Calculated properties

Formula & Symmetry & Functional & Mean atomic volume [Å³ per atom] \\
\hline
MoPt$_{3}$ & Pmmn, No. 59 & r2SCAN & 15.2 \\